At the rev-vdW-DF2 level, monoclinic SnMoS<sub>4</sub> (Cm) (on the lattice of SnMoSe4) (remark: doubtful: the average over energy may be far from the value at the Fermi level itself, and can even change the other way) shows an average DOS within approximately ±0.2 eV of the Fermi level of 0.437 states/eV per atom.
At the r2SCAN+D3(BJ) level, AuGaSSe (P3m1) (on the lattice of InGaSSe) shows an average DOS within approximately ±0.2 eV of the Fermi level of 0.606 states/eV per atom and a mean magnitude of the group velocity on the Fermi surface of 4.481 10⁵ m/s.
At the r²SCAN level, hexagonal Y<sub>3</sub>Ni<sub>2</sub>Ag<sub>3</sub> (P-62m) (+2% biaxial strain in the (0001) plane, other dimensions held) (remark: doubtful: the average over energy may be far from the value at the Fermi level itself, and can even change the other way) shows an average DOS within approximately ±0.2 eV of the Fermi level of 0.710 states/eV per atom.
According to HSE06, tetragonal ordered TiIn<sub>0.5</sub>Al<sub>0.5</sub> (P4/mmm) (+0.8% biaxial strain in the (100) plane) has an average DOS within approximately ±0.2 eV of the Fermi level of 0.543 states/eV per atom, a mean magnitude of the group velocity on the Fermi surface of 4.322 10⁵ m/s, an energy difference ΔE with respect to the unstrained lattice of 1.603 meV/atom and an avg. in-plane stress (+ = tension) of 1.738 GPa.
According to SCAN, trigonal Si<sub>2</sub>Te<sub>3</sub> (silicon sesquitelluride) (P-31m) (+2.25% shear strain between [1-100] and [11-20]) has an average DOS within approximately ±0.2 eV of the Fermi level of 0.347 states/eV per atom.
At the PBEsol+U level, tetragonal PrRhSi (P4/nmm) (remark: doubtful: the run may have ended in a false, metastable or unconverged electronic or spin state) shows an average DOS within approximately ±0.2 eV of the Fermi level of 0.995 states/eV per atom, a spin polarization P close to the Fermi level of 51.94 % and a maximum atom-resolved spin moment of 2.409 μ_B.
According to PBEsol, orthorhombic RuPd<sub>3</sub>Ni<sub>2</sub>Si<sub>3</sub> (Amm2) has an average DOS within approximately ±0.2 eV of the Fermi level of 0.494 states/eV per atom, a Voigt–Reuss–Hill shear modulus of 61.55 GPa, a Young's modulus (Voigt–Reuss–Hill average) of 168.4 GPa, a Poisson's ratio ν<sub>H</sub> in the Hill approximation of 0.368, a longitudinal wave velocity of the polycrystalline aggregate of 5.736 km s⁻¹ and a S-wave velocity of the polycrystalline material of 2.621 km s⁻¹.
According to HSE12s, tetragonal ordered Ir<sub>3</sub>In<sub>0.5</sub>Al<sub>0.5</sub> (P4/mmm) has an average DOS within approximately ±0.2 eV of the Fermi level of 0.692 states/eV per atom.
At the HSE06 level, trigonal Ni<sub>2</sub>PdIn<sub>2</sub> (P3m1) (on the lattice of Ni2CuIn2) shows an average DOS within approximately ±0.2 eV of the Fermi level of 0.373 states/eV per atom, a Voigt–Reuss–Hill shear modulus of 41.65 GPa, a Young's modulus (Voigt–Reuss–Hill average) of 113.5 GPa, a single-crystal elastic constant C11 of 189.6 GPa, a single-crystal elastic constant C12 of 119.1 GPa and a single-crystal elastic constant C13 of 85.75 GPa.
At the HISS level, LiY2Cu2 (P4/mbm) (at 8 GPa) (remark: doubtful) shows an average DOS within approximately ±0.2 eV of the Fermi level of 0.631 states/eV per atom.
At the SOGGA11 level, tetragonal Mo<sub>4</sub>VN<sub>4</sub> (I4/m) shows an average DOS within approximately ±0.2 eV of the Fermi level of 0.481 states/eV per atom.
At the BLYP level, Ti3WC2N2 (R-3m) shows an average DOS within approximately ±0.2 eV of the Fermi level of 0.413 states/eV per atom.
According to AM05, W3Au (Pm-3n) (-0.8% uniaxial strain along [111]) (remark: doubtful) has an average DOS within approximately ±0.2 eV of the Fermi level of 0.619 states/eV per atom.
At the r²SCAN level, tetragonal MnAgIn<sub>2</sub>Te<sub>4</sub> (I-42m) (+1.5% biaxial strain in the (001) plane) shows an average DOS within approximately ±0.2 eV of the Fermi level of 0.342 states/eV per atom, a spin polarization P close to the Fermi level of -65.71 % and a maximum atom-resolved spin moment of 4.141 μ_B.
According to r2SCAN+rVV10, Ru3Al2Si (Cmmm) has an average DOS within approximately ±0.2 eV of the Fermi level of 0.560 states/eV per atom.
At the r²SCAN level, monoclinic Mo<sub>5</sub>Ag<sub>2</sub> (C2/m) shows an average DOS within approximately ±0.2 eV of the Fermi level of 0.672 states/eV per atom.
At the WC level, Sr2Zn4GeSi3 (P-4m2) (-1% biaxial strain in the (001) plane) shows an average DOS within approximately ±0.2 eV of the Fermi level of 0.180 states/eV per atom, an energy difference ΔE with respect to the unstrained lattice of 1.682 meV/atom and an avg. in-plane stress (+ = tension) of -1.470 GPa.
According to r2SCAN-L, hexagonal RhPdAs (P-62m) (-2% uniaxial strain along [0001]) has an average DOS within approximately ±0.2 eV of the Fermi level of 0.287 states/eV per atom.
According to AM05, hexagonal Co<sub>3</sub>Si (P6<sub>3</sub>/mmc) has an average DOS within approximately ±0.2 eV of the Fermi level of 1.143 states/eV per atom.
At the MVS level, tetragonal Sc<sub>5</sub>Pt<sub>4</sub>Sn (P4/mmm) (+2.4% uniaxial strain along [100]) shows an average DOS within approximately ±0.2 eV of the Fermi level of 0.608 states/eV per atom.
At the LDA level, HfNbS4 (C2/m) shows an average DOS within approximately ±0.2 eV of the Fermi level of 0.418 states/eV per atom.
At the SCAN level, VCo3 (Pm-3m) (+2% biaxial strain in the (111) plane) shows an average DOS within approximately ±0.2 eV of the Fermi level of 0.618 states/eV per atom and a mean magnitude of the group velocity on the Fermi surface of 3.089 10⁵ m/s.
According to PBEsol, orthorhombic Mg<sub>4</sub>Ce<sub>2</sub>PtCu (Amm2) has an average DOS within approximately ±0.2 eV of the Fermi level of 2.603 states/eV per atom, a spin polarization P close to the Fermi level of 70.91 % and a maximum atom-resolved spin moment of 0.741 μ_B.
At the HSE06 level, orthorhombic Mn<sub>6</sub>Cu<sub>2</sub>In (Immm) (remark: not the ground state; doubtful) shows an average DOS within approximately ±0.2 eV of the Fermi level of 0.312 states/eV per atom.